First-principles data

Calculations on oxygen vacancy in amorphous In–Hf–O (In:Hf = 5:1) (mean over sites) with r2SCAN (remark: a learned potential made the glass; probably too shallow; leaves out levels buried in the valence band, so may be too shallow; some of its traps are shallow in r2SCAN, and may ionise in a larger cell) yield a filled Kohn-Sham defect level relative to the conduction band minimum (charge 0) of -0.63 eV.
Calculations on V_OH defect (one H inside an O vacancy) in a-In-Ga-Mg-O with In:Ga:Mg = 1:1:1 (mean over sites) with r2SCAN (remark: a learned potential made the glass; not checked against measurements; leaves out levels buried in the valence band, so may be too shallow; some of its traps are shallow in r2SCAN, and may ionise in a larger cell) yield a filled Kohn-Sham defect level relative to the conduction band minimum (charge -1) of -0.56 eV.
With DD-PBE0, we obtain for hydrogen interstitial defect in amorphous In-Hf-Zn oxide of metal composition In:Hf:Zn = 3:1:2 (mean over sites) (remark: a learned potential made the glass; not checked against measurements; leaves out levels buried in the valence band, so may be too shallow; some of its traps are shallow in r2SCAN, and may ionise in a larger cell) a filled Kohn-Sham defect level relative to the conduction band minimum (charge -1, as a hydroxyl beside two trapped electrons) of -1.78 eV.
With HSE06, we obtain for an O vacancy holding one H in amorphous Ga-Sn oxide (Ga:Sn = 1:1) (mean over sites) (remark: a learned potential made the glass; not checked against measurements; leaves out levels buried in the valence band, so may be too shallow; some of its traps are shallow in r2SCAN, and may ionise in a larger cell) a filled Kohn-Sham defect level relative to the conduction band minimum (charge -1) of -0.84 eV.
Calculations on interstitial H in amorphous In2O3 (in cells of 150 atoms) (mean over sites) with HSE06 (relaxed in HSE06) (remark: a learned potential made the glass; not checked against measurements; leaves out levels buried in the valence band, so may be too shallow; some of its traps are shallow in r2SCAN, and may ionise in a larger cell) yield a filled Kohn-Sham defect level relative to the conduction band minimum (charge -1, as a hydroxyl beside two trapped electrons) of -0.56 eV.